{"formula": "molybdenite (MoS2)", "sg": "No. 194", "case": "molybdenum-site strontium (SrMo)", "xc": "DD-RSH-CAM", "remark": "this charge state isn't settled", "nearest-neighbour distance dNN of Sr (neighbour: S), charge -4 [angstrom]": 2.65, "displacement of Sr from the lattice site in charge state -4 [angstrom]": 0.05}